{"compound": "ordered Hf₀.₂₅Zr₀.₇₅N", "space_group": "C2/m, #12", "system": "under uniaxial strain of +0.75% in the [100] direction", "method": "r²SCAN", "longest N–X distance (X = first-shell neighbor) [Å]": 2.327, "strain averaged over the two transverse directions [%]": -0.211}
{"compound": "BeSe", "space_group": "P6₃/mmc, #194", "system": "under an applied pressure of 2 GPa", "method": "HISS", "calculated direct band gap [eV]": 3.767, "hole effective mass (harmonic mean over directions) [m_e]": 0.370, "experiment": "BeSe (zincblende, F-43m) at ambient pressure: smallest direct gap 5.5 eV (direct gap at zone centre)"}
{"compound": "Y₂Pd₁₂BiP", "space_group": "I4/mmm, #139", "method": "r²SCAN", "E_form [eV/atom]": -0.51}
{"compound": "CoReAs₂", "space_group": "P6₃/mmc, #194", "method": "MACE-MPA-0 (machine-learned potential)", "bulk modulus B [GPa]": 198}